Within LDA, the (001) surface of beta-RuP4 (space group P-1) (18.6 Å film) is found to have an E$_{vac}$ − E$_{CBM}$ of 4.95 eV.
Within PBE, a (110)-oriented surface of vacancy-ordered double perovskite Cs$_2$PbCl$_6$ (space group Fm$\bar{3}$m, cubic) (film 11.5 angstroms in thickness) is found to have an E$_{vac}$ − E$_{CBM}$ of 5.89 eV.
Within PBEsol, the (11-20) surface of rhombohedral Al4C3 (space group R-3m) (6.7 Å film) is found to have an E$_{vac}$ − E$_{CBM}$ of 3.37 eV.
A (0001) thin film of SiO$_2$ (film thickness ~7 Å) was studied in PBE0@PBE, where its E$_{vac}$ − E$_{CBM}$ equals 4.02 eV.